InSc2N3 (P-3m1), on the lattice of YSc2N3 by MACE-MPA-0 (machine-learned potential) => min. optical phonon freq. at Γ (imag. as negative) 80.37 cm⁻¹
InGa3N4 (P3m1) by PET-OMat-S (machine-learned potential) => min. optical phonon freq. at Γ (imag. as negative) 78.97 cm⁻¹
TiWAs2 (Imm2), +1% biaxial strain in the (010) plane, other dimensions held by PET-OMat-S (machine-learned potential) => min. optical phonon freq. at Γ (imag. as negative) 135.0 cm⁻¹
B3P2As (I-4m2) by DFT-PBEsol => min. optical phonon freq. at Γ (imag. as negative) 208.7 cm⁻¹
Ti6BC3 (Amm2) by PET-OMat-S (machine-learned potential) => min. optical phonon freq. at Γ (imag. as negative) 215.7 cm⁻¹
Li3LaPAs (P3m1) by SevenNet-0 (machine-learned potential) => min. optical phonon freq. at Γ (imag. as negative) 93.04 cm⁻¹
NbSi4C5 (I-4m2) by PET-OMat-S (machine-learned potential) => min. optical phonon freq. at Γ (imag. as negative) 121.6 cm⁻¹
BN (P-6m2), +1% biaxial strain in the (0001) plane by r²SCAN+rVV10 => min. optical phonon freq. at Γ (imag. as negative) 56.40 cm⁻¹